With TDDFT on the F centre (PBE0, in an embedded cluster), we obtain for Li₄BrCl₃ (space group Pm-3m) a mean F-center absorption energy (TDDFT) of 3.53 eV, a lowest F-center absorption energy (TDDFT) of 3.53 eV and a TD-DFT splitting of the F-centre absorption band of 0.00 eV.